First-principles data

Q: What does HSE give for spinel cobalt orthosilicate (remark: the magnetic order is undecided)?
A: The magnetization M is 0.86 Bohr magnetons per atom.

Q: What does r²SCAN give for tetragonal Au2RhSn (P4/mmm)?
A: The magnetization M is 0.00 Bohr magnetons per atom.

Task: estimate the r²SCAN result for CuAl2-type diiron boride.
Answer: magnetization M 1.55 Bohr magnetons per atom
In the lab, Fe2B (I4/mcm) shows a saturation moment per atom of 1.28 μB (Al2Cu type, bulk magnetic measurements).

Q: What does GGA-PBEsol give for hexagonal Ti4SiN3 (P6_3/mmc)?
A: The magnetization M is 0.00 Bohr magnetons per atom.

Task: estimate the r²SCAN result for SnSiO4 (I-4).
Answer: magnetization M 0.00 Bohr magnetons per atom

Task: estimate the HSE06+D3 result for tetragonal FeWO4Cl (P4/nmm).
Answer: magnetization M 0.00 Bohr magnetons per atom

Task: estimate the r²SCAN+U result for cubic LaCu7O12 (Im-3).
Answer: magnetization M 0.00 Bohr magnetons per atom

Task: estimate the r²SCAN result for Ra6Sr7H26 (C2/m).
Answer: magnetization M 0.00 Bohr magnetons per atom

Task: estimate the r²SCAN result for monoclinic BaSr3Si4O12 (C2).
Answer: magnetization M 0.00 Bohr magnetons per atom

Q: What does r²SCAN give for tetragonal Fe3Pt4Cu (P4/mmm)?
A: The magnetization M is 1.37 Bohr magnetons per atom.

Q: What does r²SCAN give for SrPb2SnTe4 (R-3m)?
A: The magnetization M is 0.00 Bohr magnetons per atom.

Q: What does r²SCAN give for tetragonal MnCo5Zn4 (P4/mmm)?
A: The magnetization M is 0.34 Bohr magnetons per atom.

Q: What does PBE0 give for petedunnite (CaZnSi2O6) (C2/c)?
A: The magnetization M is 0.00 Bohr magnetons per atom.

Q: What does r²SCAN give for tetragonal SrRh2H7 (I4/mmm)?
A: The magnetization M is 0.00 Bohr magnetons per atom.

Q: What does r²SCAN give for orthorhombic Tc2Co3Al (Cmmm)?
A: The magnetization M is 1.23 Bohr magnetons per atom.

Q: What does r²SCAN give for orthorhombic Ti3MoRh (Cmcm) (remark: the magnetic order is undecided)?
A: The magnetization M is 0.00 Bohr magnetons per atom.